DFT results

PtSbAs (space group Pnma), face: (0 1 1), rich: As / r2SCAN / surface energy of the lowest termination of (011) at the As-rich limit 0.67 J/m²